DFT results

In-Ga-Zn oxide (amorphous, 1:2:1 metal atomic ratio), O atom (bonded to 2 In and 2 Ga; 2.99 Å from the defect) at an O vacancy holding two H (charge 0; as two H on metals; the missing O was bonded to 1 In, 1 Ga and 1 Zn; nearest metals Zn at 1.8 Å, Ga at 2.1 Å, In at 2.6 Å, Ga at 3.1 Å and Ga at 3.2 Å)
functional: HSE06 on r2SCAN geometries
remark: such values missed their lab check; a learned potential made the glass
¹⁷O NMR quadrupolar coupling parameter C_Q: 2.68 MHz